Calculated properties

We ran PBEsol on ThCr2Si2-type BaCu2S2 (ε_[110] = +1.5%, uniaxial) (remark: without LO-TO splitting) and found that its top zone-centre optical mode is 297 1/cm.
When Ir3Te4 (space group R-3m) ((11-20) biaxial strain, ε = -0.8%) is calculated with r2SCAN, the volume per atom is 23.6 Å3/atom.
We ran r2SCAN on Hf2TiSe3Te3 (space group P3m1) (remark: doubtful: it includes the strain energy of another functional's geometry) and found that its formation energy per atom is -1.21 eV/atom.
We ran PBEsol on CoCu3Al6 (space group P3m1) and found that its formation energy per atom is -0.32 eV/atom.
When Ti8FeCo3In4 (space group P1) (at a pressure of 8 GPa) is calculated with r2SCAN, the volume per atom is 15.7 Å3/atom.
When K3FeO4 (space group I4/mmm) is calculated with HSE06, the magnetic moment per atom is 0.62 μ_B/atom.
We ran LDA on TaW3S5Te3 (space group P3m1) (-0.75% biaxial strain in the (0001) plane) and found that its density of states within about 0.4 eV of the Fermi energy is 0.223 states/eV per atom.
When ZrMn6Ge6 (space group P6/mmm) (spins parallel) is calculated with HSE06, the theoretical bandgap energy is 0.00 eV.